Computed values

| Formula | Space group | Case | Functional | Remark | Result |
|---|---|---|---|---|---|
| NbNiSi | P42/mmc | (101) surface, 9.9 Å film | DFT (PBE) | - | nearest-neighbor distance averaged over all atoms 2.356 Å; vertical distance between the film's topmost and bottommost nuclei 8.267 Å; shortest interatomic distance d_min 2.199 Å |
| BiSbTe3 | R3m, #160 | nanosheet, 3 ML | r²SCAN+rVV10 | doubtful | EA 4.29 eV |